An O atom (bonded to 2 In and 1 Zn; 3.35 Å from the defect) at interstitial H (charge -1; as H on metal; nearest metals In at 1.9 Å, In at 2.0 Å, In at 3.6 Å, In at 3.7 Å and In at 3.7 Å) in reduced-density amorphous InGaZnO<sub>4</sub> (ρ = 5.53 g cm⁻³) was studied in r2SCAN meta-GGA (remark: such values missed their lab check; a learned potential made the glass; usually not the lowest form at this charge), where its ¹⁷O quadrupolar coupling constant C_Q equals 5.42 MHz and its quadrupolar asymmetry parameter η<sub>Q</sub> equals 0.19.